At the r2SCAN+rVV10 level, a shorted capacitor of tetragonal (P4mm) PbTiO3 (001) on SrO-ended SrRuO3(001) and under Pd(001) (17 cation planes thick, ending in TiO2, cubic perovskite SrRuO3 and fcc Pd strained to fit the film, abrupt single-domain model) (remark: not checked against measurements) shows a lower principal strain of the bottom electrode to fit the film (positive if tensile) of -1.0 %, a higher principal strain of the bottom electrode to fit the film (positive if tensile) of -1.0 %, a lower principal strain of the top electrode to fit the film (positive if tensile) of -0.5 % and a higher principal strain of the top electrode to fit the film (positive if tensile) of -0.5 %.